First-principles data

Q: What does PBE give for MnCoF4 in Cmm2, no. 35 (+1.6% strain along the [010] axis, no transverse cell relaxation)?
A: The mean nearest-neighbour distance is 2.070 angstrom, the shortest Mn nearest-neighbour distance is 2.120 angstrom and the longest Mn bond length in the first coordination shell is 2.155 angstrom.

Task: estimate the rVV10 result for GeInSbS4 in R3m, no. 160 (fixed GeBiSbS4 cell).
Answer: mean nearest-neighbour distance 2.662 angstrom and ⟨d⟩ from the In site to its 6 NNs 2.734 angstrom

Task: estimate the PBEsol result for HfVRe in Imma, no. 74 (applied [001]–[100] shear of +4.5%).
Answer: mean nearest-neighbour distance 2.689 angstrom, shortest V nearest-neighbour distance 2.539 angstrom and longest V bond length in the first coordination shell 2.621 angstrom

Q: What does r2SCAN give for Li5In4 in P-3m1, no. 164 (+2.4% strain along the [11-20] axis, no transverse cell relaxation) (remark: doubtful: the cell may not be fully relaxed)?
A: The mean nearest-neighbour distance is 2.875 angstrom and the shortest In nearest-neighbour distance is 2.843 angstrom.

Task: estimate the PBEsol result for NbMoCN in C2, no. 5 (-3% (001) biaxial strain, out-of-plane dimension fixed).
Answer: mean nearest-neighbour distance 2.129 angstrom, shortest C nearest-neighbour distance 2.130 angstrom and longest C bond length in the first coordination shell 2.215 angstrom

Q: What does PBEsol give for MgCuAl4O8 in F-43m (+2% uniaxial strain along [001], other dimensions held)?
A: The mean nearest-neighbour distance is 1.928 angstrom, the shortest Al nearest-neighbour distance is 1.917 angstrom and the longest Al bond length in the first coordination shell is 1.946 angstrom.

Q: What does PBEsol give for CuAu-ordered Ga2AsSb in P-4m2, no. 115 (fixed Al2AsSb cell)?
A: The mean nearest-neighbour distance is 2.538 angstrom and the ⟨d⟩ from the Ga site to its 4 NNs is 2.568 angstrom.

Q: What does PBEsol give for κ-Co3AlC in Pm-3m, no. 221 (applied [110]–[001] shear of +3%)?
A: The mean nearest-neighbour distance is 1.987 angstrom, the shortest C nearest-neighbour distance is 1.840 angstrom and the longest C bond length in the first coordination shell is 1.840 angstrom.

Q: What does PBE give for VNbO4 in I-4m2, no. 119 (-2.25% strain along the [001] axis, no transverse cell relaxation)?
A: The mean nearest-neighbour distance is 1.979 angstrom, the shortest O nearest-neighbour distance is 1.976 angstrom and the longest O bond length in the first coordination shell is 2.041 angstrom.

Q: What does PBEsol give for BaCaHfZrO6 in Pmmm, no. 47 (fixed BaSrHfZrO6 cell)?
A: The mean nearest-neighbour distance is 2.236 angstrom and the ⟨d⟩ from the Ca site to its 12 NNs is 2.913 angstrom.

Q: What does PBE give for platinum (Pt) in Fm-3m, no. 225 (-1.5% (001) biaxial strain, out-of-plane dimension fixed)?
A: The mean nearest-neighbour distance is 2.763 angstrom, the shortest Pt nearest-neighbour distance is 2.763 angstrom and the longest Pt bond length in the first coordination shell is 2.785 angstrom.

Q: What does PBEsol give for sigma-nickel diphosphate in P21/c, no. 14 (+2% (001) biaxial strain, out-of-plane dimension fixed) (remark: not the ground state)?
A: The mean nearest-neighbour distance is 1.630 angstrom, the shortest O nearest-neighbour distance is 1.540 angstrom and the longest O bond length in the first coordination shell is 1.573 angstrom.

Task: estimate the PBEsol result for LiGaW2O8 in P2/c, no. 13 (applied [001]–[010] shear of +4.5%).
Answer: mean nearest-neighbour distance 1.858 angstrom, shortest Ga nearest-neighbour distance 1.908 angstrom and longest Ga bond length in the first coordination shell 2.149 angstrom

Task: estimate the PBE result for a 2D form of Hf2SnS5Se.
Answer: mean nearest-neighbour distance 2.558 angstrom, geometric thickness (center to center of the outermost atoms) 3.282 angstrom, a-axis lattice constant 3.681 angstrom, unit-cell parameter b 19.23 angstrom and ⟨d⟩ from the Sn site to its 6 NNs 2.626 angstrom

Q: What does PBEsol give for MnFePtPd in Pmmm, no. 47 (fixed MnFePtNi cell)?
A: The mean nearest-neighbour distance is 2.563 angstrom and the ⟨d⟩ from the Pd site to its 12 NNs is 2.575 angstrom.

Q: What does PBEsol give for GdAg3B in Pm-3m (on the lattice of GdRh3B)?
A: The mean nearest-neighbour distance is 2.254 angstrom and the ⟨d⟩ from the Ag site to its 2 NNs is 2.082 angstrom.